Q: What does DFT (r2SCAN) give for CsRb3Au2Bi2 (space group Pm)?
A: The mean Rb–neighbor distance (7 nearest neighbors) is 3.816 Å.